Q: What does LDA give for Zr2WVO8 (space group Cmmm)?
A: The density of states within about 0.4 eV of the Fermi level is 0.530 states/eV per atom, the spin polarisation near the Fermi level is 45.66 % and the largest spin moment on one atom is 2.131 μB.

Q: What does PW91 give for a two-dimensional crystal of VTe2?
A: The density of states within about 0.4 eV of the Fermi level is 0.773 states/eV per atom and the largest spin moment on one atom is 0.001 μB.

Q: What does PBE give for RuPd (space group P4/mmm)?
A: The density of states within about 0.4 eV of the Fermi level is 1.484 states/eV per atom.

Q: What does r²SCAN+rVV10 give for CaMgTe2Se8 (space group I-4) (at 8 GPa)?
A: The density of states within about 0.4 eV of the Fermi level is 0.376 states/eV per atom.

Task: estimate the LDA result for TaWS2Se2 (space group P3m1).
Answer: density of states within about 0.4 eV of the Fermi level 0.354 states/eV per atom

Q: What does rev-vdW-DF2 give for TiV4Si3 (space group I4/mcm)?
A: The density of states within about 0.4 eV of the Fermi level is 0.836 states/eV per atom.

Task: estimate the rev-vdW-DF2 result for Zr2SSe3 (space group P3m1) (remark: doubtful).
Answer: density of states within about 0.4 eV of the Fermi level 0.272 states/eV per atom

Task: estimate the r²SCAN result for TiTa2Nb3N6 (space group P3m1).
Answer: density of states within about 0.4 eV of the Fermi level 0.282 states/eV per atom

Task: estimate the PBEsol result for TiSiC2 (space group P3m1) (on the lattice of TaSiC2).
Answer: density of states within about 0.4 eV of the Fermi level 0.464 states/eV per atom

Q: What does BLYP give for Zr2TiN3 (space group C2/m)?
A: The density of states within about 0.4 eV of the Fermi level is 0.370 states/eV per atom.

Q: What does WC give for CoFe (space group R-3m)?
A: The density of states within about 0.4 eV of the Fermi level is 1.214 states/eV per atom, the spin polarisation near the Fermi level is -32.81 % and the largest spin moment on one atom is 2.403 μB.
Experiment gives CoFe (ordered CsCl type, Pm-3m) an ordered moment of 3.05 μB (for Fe, approximate).

Q: What does revTPSS give for Ti8Si5Ge3 (space group Cm) (at 2 gigapascals)?
A: The density of states within about 0.4 eV of the Fermi level is 0.545 states/eV per atom.

Q: What does PBEsol give for CoMnV2O7 (space group C2)?
A: The density of states within about 0.4 eV of the Fermi level is 0.497 states/eV per atom, the spin polarisation near the Fermi level is -46.75 % and the largest spin moment on one atom is 3.598 μB.

Q: What does r²SCAN+D3(BJ) give for W2Hf2S7Se (space group Pm) (on the lattice of W2Mo2S7Se)?
A: The density of states within about 0.4 eV of the Fermi level is 0.421 states/eV per atom.

Task: estimate the LAK result for TaVN2 (space group P-6) (remark: doubtful).
Answer: density of states within about 0.4 eV of the Fermi level 0.243 states/eV per atom

Task: estimate the PBE result for HAuO2 (space group Pa-3).
Answer: density of states within about 0.4 eV of the Fermi level 0.335 states/eV per atom

Task: estimate the LDA result for Hf2VNb3N6 (space group P3m1).
Answer: density of states within about 0.4 eV of the Fermi level 0.509 states/eV per atom

Q: What does r²SCAN give for GaAlNAs (space group P3m1)?
A: The density of states within about 0.4 eV of the Fermi level is 0.086 states/eV per atom.

Task: estimate the PBE result for Ta2Nb2MoWN6 (space group P-6).
Answer: density of states within about 0.4 eV of the Fermi level 0.411 states/eV per atom

Task: estimate the vdW-DF result for Mo3ReS8 (space group Imm2) (biaxially strained by -1.5% in the (010) plane).
Answer: density of states within about 0.4 eV of the Fermi level 0.255 states/eV per atom, energy relative to the unstrained cell 4.649 meV/atom and mean in-plane stress, positive in tension -2.639 GPa

Task: estimate the r²SCAN result for Zr3VO8 (space group Pm-3m) (at 8 gigapascals).
Answer: density of states within about 0.4 eV of the Fermi level 0.214 states/eV per atom, spin polarisation near the Fermi level 98.59 % and largest spin moment on one atom 0.966 μB

Task: estimate the r²SCAN result for RuCu2Al6 (space group Cmcm).
Answer: density of states within about 0.4 eV of the Fermi level 0.424 states/eV per atom

Q: What does PBEsol give for TaNb5N6 (space group C2/m) (+2% biaxial strain in (001), no Poisson relaxation)?
A: The density of states within about 0.4 eV of the Fermi level is 0.406 states/eV per atom and the mean in-plane stress, positive in tension is 14.90 GPa.

Task: estimate the PBE result for Mo3TaS6Se2 (space group P3m1) (-4.5% biaxial strain in (0001), no Poisson relaxation).
Answer: density of states within about 0.4 eV of the Fermi level 0.190 states/eV per atom